DFT results

r2SCAN+U+rVV10 predicts that MoO(PO4) (space group P4/n) has a stiffness matrix element C16 of 4.0 GPa.